Crystal	Case	Functional	Remark	E_seg^FS, interstitial solute from bulk Mo to the TiN fracture surface (negative = bound) [eV]
H-segregated Mo(001)/TiN(001) coincidence interface	areal solute density 1/0.79 nm⁻², commensurate 8:9 surface cells, θ = 45°, ε(TiN) = -0.7%, -0.7%	r²SCAN	not checked against measurements; an idealized interface, with no sites tried inside the TiN	-0.42